Simulation summary

Ag₃Te (space group #221) by MS-PBEl (remark: doubtful) → density of states within about 0.4 eV of the Fermi level 0.222 states/eV per atom
Al₁₂W (space group #204), Ti at the Al position, 2.08% Ti-doped by r2SCAN → density of states within about 0.4 eV of the Fermi level 0.338 states/eV per atom
S₈Sn₂TiZr (space group #10) by r2SCAN (remark: doubtful: the average over energy may be far from the value at the Fermi level itself, and can even change the other way) → density of states within about 0.4 eV of the Fermi level 0.119 states/eV per atom
Ag₃Se₃Sn (space group #148), Ge at the Sn position, sublattice concentration 1/4 by HSE06 (remark: doubtful: the cells may differ in a second way, such as a distortion that only some of them made, so their differences needn't come from the stated change) → density of states within about 0.4 eV of the Fermi level 0.078 states/eV per atom
Co₅Rh₃Ru₂ (space group #156), Fe at the Co position (site 5 of 5), 20% Fe-doped by LDA → density of states within about 0.4 eV of the Fermi level 1.282 states/eV per atom, spin polarisation near the Fermi level -0.92 %, net spin moment of the cell 5.988 μB, largest spin moment on one atom 1.543 μB
Cu₄PtSr (space group #187) by PBEsol → density of states within about 0.4 eV of the Fermi level 0.294 states/eV per atom
Al₂PtRh (space group #65), neutral Rh-on-Pt antisite defect, simulation box of 32 atoms by AM05 → density of states within about 0.4 eV of the Fermi level 0.318 states/eV per atom
AlNY₃ (space group #221), Sn at the Al position, sublattice concentration 1/8 by OFR2 → density of states within about 0.4 eV of the Fermi level 0.428 states/eV per atom
Al₃GaN₃Sb, neutral Al vacancy (site 3 of 3) in a sheet, simulation box of 32 atoms by HSE06 → density of states within about 0.4 eV of the Fermi level 0.189 states/eV per atom
Pd₃Se₂ (space group #155), neutral Pd-on-Se antisite defect, simulation box of 45 atoms by HISS → density of states within about 0.4 eV of the Fermi level 0.362 states/eV per atom
AlB2-type B₂Ti, Cr at the Ti position, 25% Cr-doped by vdW-DF → density of states within about 0.4 eV of the Fermi level 0.283 states/eV per atom, spin polarisation near the Fermi level 14.97 %, net spin moment of the cell 1.297 μB, largest spin moment on one atom 1.347 μB
Ir₃Ru (space group #12) by PBEsol → density of states within about 0.4 eV of the Fermi level 0.898 states/eV per atom
Al₃Ga₅N₆P₂ (space group #8) by r²SCAN+D3(BJ)-ATM → density of states within about 0.4 eV of the Fermi level 0.026 states/eV per atom
S₄V₅ (space group #87), Cl at the S position, sublattice concentration 1/12 by PBEsol → density of states within about 0.4 eV of the Fermi level 0.632 states/eV per atom
B₃Hf₂ (space group #63), Ga at the B position (site 3 of 3), sublattice concentration 1/30 by r²SCAN+SOC → density of states within about 0.4 eV of the Fermi level 0.260 states/eV per atom
CaO₆PtRa₂ (space group #225), neutral Ra-on-Ca antisite defect, simulation box of 40 atoms by r²SCAN-L → density of states within about 0.4 eV of the Fermi level 0.677 states/eV per atom
MgNZr₆ (space group #2), neutral native Zr interstitial, simulation box of 24 atoms by PBEsol → density of states within about 0.4 eV of the Fermi level 0.961 states/eV per atom
Pt₅S₄Se₅Te (space group #156) by rVV10 → density of states within about 0.4 eV of the Fermi level 0.324 states/eV per atom
Mo₄TaW₃ (space group #47) by HSE06 → density of states within about 0.4 eV of the Fermi level 0.364 states/eV per atom
ScTe (space group #194), (11-20) slab, 4.1 Å thin film by PBEsol → density of states within about 0.4 eV of the Fermi level 0.887 states/eV per atom
As₄GeRh₁₀ (space group #12) by MS-B86bl → density of states within about 0.4 eV of the Fermi level 0.414 states/eV per atom
Ca2TaPt3Ge4 (space group P-4m2), neutral Pt vacancy (8-fold site), 30-atom cell by PBEsol → density of states within about 0.4 eV of the Fermi level 0.449 states/eV per atom
InN₂Zr₃ (space group #194), B at the N position, sublattice concentration 1/12 by GAM → density of states within about 0.4 eV of the Fermi level 0.438 states/eV per atom
Ir₃O₈Sr₂ (space group #12) by PBEsol → density of states within about 0.4 eV of the Fermi level 0.479 states/eV per atom, spin polarisation near the Fermi level -2.22 %, largest spin moment on one atom 0.182 μB